Calculated properties

With r²SCAN, we obtain for the (010) AsV surface (Cmcm, No. 63) an E_surf of 1.33 J/m^2.

With r2SCAN+rVV10, we obtain for the (113) surface of MgAs4 (P41212) (remark: may be polar) an E_surf of 0.88 J/m^2.

Calculations on the (001) B19 PtV surface with r²SCAN yield an E_surf of 2.12 J/m^2.

With r2SCAN+rVV10, we obtain for the (110) Cu3OZr3 surface (Fd-3m, No. 227) an E_surf of 1.98 J/m^2.

Calculations on the (100) Pd4Se surface (P-421c, No. 114) with r²SCAN yield an E_surf of 1.20 J/m^2.

Calculations on the (111) B4Lu surface (P4/mbm, No. 127) with r2SCAN+rVV10 yield an E_surf of 2.32 J/m^2.

Calculations on the (010) surface of Mn3Ni5 (Cmmm) with r²SCAN yield an E_surf of 2.32 J/m^2.

With r2SCAN+D4, we obtain for the (010) Si2Te surface (Cmcm, No. 63) an E_surf of 0.13 J/m^2.

With r²SCAN, we obtain for the (11-1) HfOZr surface (P21/c, No. 14) an E_surf of 2.11 J/m^2.

Calculations on the (0001) AgO6SbTe surface (P-31c, No. 163) with r²SCAN (remark: may be polar) yield an E_surf of 0.66 J/m^2.

Calculations on the (10-10) WC-type HfS surface with r²SCAN yield an E_surf of 1.75 J/m^2.

With r2SCAN+rVV10, we obtain for the (0001) BiSb3Te6 surface (R-3m, No. 166) an E_surf of 0.16 J/m^2.

With r²SCAN, we obtain for the (021) cementite-type PPd3 surface an E_surf of 1.32 J/m^2.

Calculations on the (102) Mo15O48SeY16 surface (P-1, No. 2) with r2SCAN+U yield an E_surf of 1.43 J/m^2.

With r²SCAN, we obtain for the (103) BeMgO2 surface (I-42d, No. 122) an E_surf of 1.62 J/m^2.

With r²SCAN, we obtain for the (10-17) Fe9HoSc2 surface (R-3m, No. 166) an E_surf of 2.08 J/m^2.

Calculations on the (101) TiNiSi-type GeMnNi surface with r²SCAN yield an E_surf of 1.38 J/m^2.

With r2SCAN+rVV10, we obtain for the (100) surface of CdZnTe2 (P-4m2) an E_surf of 0.40 J/m^2.

With r²SCAN, we obtain for the (112) BaCrO4 surface (I41/a, No. 88) (no spin) an E_surf of 0.42 J/m^2.

Calculations on the (201) Co5Fe2 surface (C2/m, No. 12) with r²SCAN yield an E_surf of 2.74 J/m^2.

With r2SCAN+rVV10, we obtain for the (001) S16W7Y surface (R3m, No. 160) an E_surf of 0.19 J/m^2.

With r2SCAN+rVV10, we obtain for the (110) Mg5Pd3 surface (I4/mcm, No. 140) (remark: perhaps lowered by a distortion) an E_surf of 1.13 J/m^2.

Calculations on the (112) Co4FeSi2Ti surface (P4/mmm, No. 123) with r²SCAN yield an E_surf of 2.41 J/m^2.

Calculations on the (20-1) Ba2Li6Mg surface (C2/m, No. 12) with r2SCAN+rVV10 yield an E_surf of 0.48 J/m^2.